Simulation summary

Crystal; Symmetry; Functional; Result
Ba4Nb3VO12; Im-3m; r2SCAN+U; "unscreened free-carrier plasma energy ħω_p 2.03 eV; ħω of the lowest plasmon 0.69 eV; extent of the optically clear region above the plasmon energy 0.34 eV; solar energy absorption of an opaque layer 72 %; visible light transmittance of a 10 nm film 89 %; mean interband ε″ (800–2500 nm) 6.2"
trigonal Cl₆CsNaZr; P-31c; r2SCAN+rVV10; "absolute value of the nuclear quadrupole coupling constant of sodium 0.490 MHz; highest NQR transition frequency for Na 0.245 MHz; principal component of the electric field gradient at the zirconium site -0.76 ×10²¹ V/m²; Zr-site field-gradient asymmetry parameter 0.00; absolute value of the nuclear quadrupole coupling constant of zirconium 3.25 MHz; highest NQR transition frequency for Zr 0.975 MHz"
hexagonal BaCu₂In; P6₃/mmc; r2SCAN; ΔHf -0.20 eV per atom
triclinic Ag₃CuS₂; P1; r2SCAN with spin–orbit coupling; "SOC-induced valence-band spin splitting 4 meV; valence-band spin-splitting coefficient α 0.11 eV Å; conduction-band spin splitting Δc 0.00 meV; spin-splitting coefficient αCB 0.11 eV Å"